Calculated properties

| Crystal | Space group | Case | Theory | Remark | Result |
|---|---|---|---|---|---|
| 4H-silicon carbide | P6₃mc | Cl replacing C adjacent to Ti replacing Si (Cl_C–Ti_Si), 4H polytype, charge -1, spin 1, on the quasi-cubic site of C and the quasi-cubic site of Si, about Cs symmetry, nucleus: Si with 4 C at 1.81 to 1.91 Å, 3.17 Å from the atom with the most spin, mean of 2 alike | PBEsol on HSE06 geometries | - | atomic spin population (Voronoi partitioning) 0.014 electrons |
| zinc-blende SiGe | F-43m | Ga on Si's site next to interstitial H, an ordered alloy, charge -1, spin 1/2, about Cs symmetry, nucleus: Ga with 4 Ge at 2.40 to 2.41 Å, part of the defect, 4.36 Å from the atom with the most spin | r2SCAN on HSE06 geometries | this charge is never the stable one; probably depends on the cell's size | atomic spin population (Voronoi partitioning) 0.004 electrons |
| monoclinic hafnium oxide | - | C replacing O adjacent to Mg replacing Hf (C_O–Mg_Hf), charge -1, spin 1/2, on the O site with 3 Hf at a mean 2.08 Å, about C1 symmetry, nucleus: Hf with 7 O at 2.03 to 2.23 Å, 3.08 Å from the atom with the most spin | HSE | this charge is never the stable one | atomic spin population (Voronoi partitioning) 0.014 electrons; spin-up minus spin-down s occupation in the atom's PAW sphere 0.001 electrons; PAW-sphere p spin population of the atom 0.001 electrons; d contribution to the site's PAW-sphere spin magnetisation 0.011 electrons |
| HfSiO4 | I41/amd | F on O's site next to N on O's site, charge +1, spin 1/2, about Cs symmetry, nucleus: Hf with 6 O at 2.03 to 2.23 Å, 1 N at 2.28 Å and 1 F at 2.31 Å, 2.28 Å from the atom with the most spin | r2SCAN on HSE06 geometries | - | atomic spin population (Voronoi partitioning) -0.012 electrons |
| rutile tin dioxide | P4₂/mnm | Ga replacing Sn adjacent to N replacing O (Ga_Sn–N_O), charge -1, spin 1/2, about C2v symmetry, nucleus: Ga with 5 O at 1.98 to 2.04 Å and 1 N at 2.03 Å, part of the defect, 2.03 Å from the atom with the most spin | DD-PBE0 on HSE06 geometries | - | atomic spin population (Voronoi partitioning) -0.006 electrons |
| monoclinic ZrO2 | P21/c | Si on Zr's site next to Si on Zr's site, charge -1, spin 1/2, about C1 symmetry, nucleus: Zr with 7 O at 2.08 to 2.46 Å, with the most spin | DD-PBE0 on HSE06 geometries | this charge is never the stable one | atomic spin population (Voronoi partitioning) 0.333 electrons |
| quartz (silica) | P3₂21 | Tc replacing Si (Tc_Si), charge 0, spin 1/2, about C2 symmetry, nucleus: Si with 4 O at 1.61 to 1.62 Å, 3.16 Å from the atom with the most spin, mean of 2 alike | PBEsol on HSE06 geometries | the ground state is unsure | atomic spin population (Voronoi partitioning) 0.007 electrons |
| C-type yttrium oxide | - | interstitial H adjacent to interstitial H (Hᵢ–Hᵢ), charge -1, spin 1/2, about C3 symmetry, nucleus: Y with 6 O at 2.29 Å and 1 H at 2.49 Å, 2.49 Å from the atom with the most spin | HSE | this charge is never the stable one | atomic spin population (Voronoi partitioning) 0.001 electrons; spin-up minus spin-down s occupation in the atom's PAW sphere -0.001 electrons; PAW-sphere p spin population of the atom -0.001 electrons; d contribution to the site's PAW-sphere spin magnetisation 0.003 electrons; atomic f spin population ρf (PAW sphere) 0.002 electrons |
| hexagonal lanthanum oxide | P3̄m1 | Si replacing La adjacent to Y replacing La (Si_La–Y_La), charge 0, spin 1/2, about Cs symmetry, nucleus: La with 7 O at 2.35 to 2.75 Å, 6.64 Å from the atom with the most spin, mean of 2 alike | HSE | this charge is never the stable one | atomic spin population (Voronoi partitioning) 0.003 electrons; d contribution to the site's PAW-sphere spin magnetisation 0.002 electrons; atomic f spin population ρf (PAW sphere) 0.001 electrons |
| anatase (titanium dioxide) | - | vanadium replacing Ti, charge -1, spin 1, about C2v symmetry, nucleus: Ti with 6 O at 1.93 to 2.01 Å, 3.0 Å from the atom with the most spin, mean of 2 alike | DD-PBE0 on HSE06 geometries | - | atomic spin population (Voronoi partitioning) 0.009 electrons |
| ordered Hf₀.₅Zr₀.₅O₂ | Pc | La replacing Zr adjacent to Ti replacing Hf (La_Zr–Ti_Hf), polar orthorhombic phase, Hf and Zr in alternate (001) planes, charge -2, spin 1/2, about C1 symmetry, nucleus: La with 8 O at 2.21 to 2.83 Å, part of the defect, 3.58 Å from the atom with the most spin | HSE | - | atomic spin population (Voronoi partitioning) 0.001 electrons; atomic f spin population ρf (PAW sphere) 0.001 electrons |
| tetragonal strontium titanate | I4/mcm | Pt replacing Ti (Pt_Ti), charge -1, spin 1/2, about C1 symmetry, nucleus: Ti with 6 O at 1.79 to 2.03 Å, 3.93 Å from the atom with the most spin | HSE | some of the distortion may be the host's own | atomic spin population (Voronoi partitioning) 0.047 electrons; spin-up minus spin-down s occupation in the atom's PAW sphere 0.003 electrons; PAW-sphere p spin population of the atom 0.004 electrons; d contribution to the site's PAW-sphere spin magnetisation 0.050 electrons |
| carbon (C) | Fd3̄m | substitutional Mg atom adjacent to a substitutional O atom (Mg_C–O_C), charge +1, spin 3/2, about Cs symmetry, nucleus: C with 3 C at 1.50 to 1.51 Å and 1 Mg at 2.04 Å, 4.27 Å from the atom with the most spin | r2SCAN on HSE06 geometries | the ground state is unsure | atomic spin population (Voronoi partitioning) 0.352 electrons |
| InGaZnO4 | P2/m | W on In's site next to interstitial F, Ga and Zn ordered in rows, charge +1, spin 1/2, on the In site with 6 O at a mean 2.19 Å, about Cs symmetry, nucleus: In with 6 O at 2.12 to 2.32 Å, 3.32 Å from the atom with the most spin, mean of 2 alike | HSE | sensitive to the k-mesh | atomic spin population (Voronoi partitioning) 0.001 electrons; spin-up minus spin-down s occupation in the atom's PAW sphere 0.001 electrons |
| silicon (Si) | - | substitutional Au atom adjacent to a substitutional Sb atom (Au_Si–Sb_Si), charge -1, spin 1/2, about Cs symmetry, nucleus: Si with 4 Si at 2.32 to 2.36 Å, 3.84 Å from the atom with the most spin, mean of 2 alike | HSE | - | atomic spin population (Voronoi partitioning) 0.017 electrons; spin-up minus spin-down s occupation in the atom's PAW sphere 0.002 electrons; PAW-sphere p spin population of the atom 0.007 electrons |
| monoclinic gallium oxide | - | Al replacing Ga adjacent to Li replacing Ga (Al_Ga–Li_Ga), charge +1, spin 3/2, on the Ga site with 4 O at a mean 1.84 Å and the Ga site with 6 O at a mean 2.00 Å, about C1 symmetry, nucleus: Al with 6 O at 1.87 to 2.02 Å, part of the defect, 1.94 Å from the atom with the most spin | PBEsol on HSE06 geometries | the ground state is unsure | atomic spin population (Voronoi partitioning) -0.006 electrons |
| gallium nitride (GaN) | - | Mn replacing Ga adjacent to O replacing N (Mn_Ga–O_N), charge +1, spin 2, about Cs symmetry, nucleus: Mn with 3 N at 1.93 to 1.94 Å and 1 O at 2.15 Å, part of the defect and with the most spin | HSE | - | atomic spin population (Voronoi partitioning) 3.877 electrons; spin-up minus spin-down s occupation in the atom's PAW sphere 0.034 electrons; PAW-sphere p spin population of the atom 0.042 electrons; d contribution to the site's PAW-sphere spin magnetisation 3.708 electrons |
| alpha-Al2O3 | R-3c | La on Al's site next to Y on Al's site, charge +2, spin 1, about C1 symmetry, nucleus: Y with 9 O at 2.03 to 2.83 Å, part of the defect, 6.12 Å from the atom with the most spin | DD-PBE0 on HSE06 geometries | - | atomic spin population (Voronoi partitioning) -0.007 electrons |
| zinc-blende GaAs | F-43m | Ga on As's site next to Ga on As's site, charge 0, spin 1, about Cs symmetry, nucleus: Ga with 4 As at 2.45 to 2.47 Å, 6.13 Å from the atom with the most spin | PBEsol on HSE06 geometries | the ground state is unsure; not a gapped ground state in this method | atomic spin population (Voronoi partitioning) 0.036 electrons |
| germanium (Ge) | - | interstitial Mn (Mnᵢ), at the measured lattice, charge +1, spin 2, about C3v symmetry, nucleus: Ge with 4 Ge at 2.45 Å, 4.91 Å from the atom with the most spin | PBEsol on HSE06 geometries | - | atomic spin population (Voronoi partitioning) 0.003 electrons |
| α-quartz GeO2 | P3121 | Hf on Ge's site next to interstitial H, charge 0, spin 1/2, about C1 symmetry, nucleus: Hf with 4 O at 1.91 to 2.02 Å, part of the defect, 3.07 Å from the atom with the most spin | DD-PBE0 on HSE06 geometries | this charge is never the stable one | atomic spin population (Voronoi partitioning) 0.058 electrons |
| gallium phosphide (GaP) | - | Ta replacing Ga (Ta_Ga), charge 0, spin 1, about Td symmetry, nucleus: Ta with 4 P at 2.42 to 2.43 Å, part of the defect and with the most spin | HSE | - | atomic spin population (Voronoi partitioning) 1.383 electrons; spin-up minus spin-down s occupation in the atom's PAW sphere 0.230 electrons; PAW-sphere p spin population of the atom -0.001 electrons; d contribution to the site's PAW-sphere spin magnetisation 1.109 electrons; atomic f spin population ρf (PAW sphere) -0.001 electrons |
| c-indium oxide | - | Ga replacing In adjacent to Zn replacing In (Ga_In–Zn_In), charge 0, spin 1/2, on the In site with 6 O at a mean 2.18 Å and the In site with 6 O at a mean 2.19 Å, about C1 symmetry, nucleus: In with 6 O at 2.13 to 2.27 Å, 4.83 Å from the atom with the most spin | DD-PBE0 on HSE06 geometries | a lower, rearranged state exists | atomic spin population (Voronoi partitioning) 0.000 electrons |
| β-silicon nitride | - | Pd replacing Si (Pd_Si), charge -2, spin 1, about Cs symmetry, nucleus: Si with 4 N at 1.64 to 1.77 Å, 2.95 Å from the atom with the most spin, mean of 2 alike | HSE | - | atomic spin population (Voronoi partitioning) 0.013 electrons; spin-up minus spin-down s occupation in the atom's PAW sphere 0.001 electrons; PAW-sphere p spin population of the atom 0.002 electrons; d contribution to the site's PAW-sphere spin magnetisation 0.005 electrons |